We ran DFT-LDA on LaYTl2Te3S [Pm] (remark: doubtful: it includes the strain energy of another functional's geometry) and found that its energy of mixing from LaYTl2S4 and LaYTl2Te4 in the P2/m structure is 20.59 meV/atom.